## GaAl₃As₃Sb (P3m1), +2.4% biaxial strain in the (0001) plane
B1WC results
calculated smallest direct gap: 0.835 eV
energy relative to the unstrained cell: 12.61 meV/atom
mean in-plane stress, positive in tension: 3.463 GPa

## Mg₆GeO₈ (Fm3̄m)
BLYP+D3 results
remark: doubtful: it includes the strain energy of another functional's geometry
energy of formation: -2.82 eV/atom

## Ag₂Cu₃In (P6̄2m)
DFT-LDA results
volume: 14.2 Å³/atom

## Rb₂ThAu₂S₄ (C2/m)
r2SCAN meta-GGA results
mean electron mass: 0.42 m_e